bcc Cr / HSE06 hybrid DFT / spin magnetic moment μ_S on the chromium atom 3.24 μB; vs measured: ordered moment = 0.57 μB (bcc, for Cr, sinusoidal spin density wave)
SrFe2As2 in I4/mmm, tetragonal / rVV10 (remark: in its own antiferromagnetic order) / magnetic moment 0.0 Bohr magnetons per atom